Calculated properties

crystal  system  functional  result
gaseous RuH(C2H5)(CH3)Cp(CO)  -  ωB97X-D3(BJ)  electric dipole moment 2.83 D
gaseous SnCl4(thf)  thf: tetrahydrofuran  PBE0-D3(BJ)  molecular dipole moment 6.43 D; HOMO level -8.69 eV; calculated HOMO/LUMO gap, ΔE_H-L 6.04 eV; ZPE correction to the electronic energy 326.5 kJ mol⁻¹; S⦵(298 K) 502 J/(mol K); harmonic frequency of the strongest IR band 386 1/cm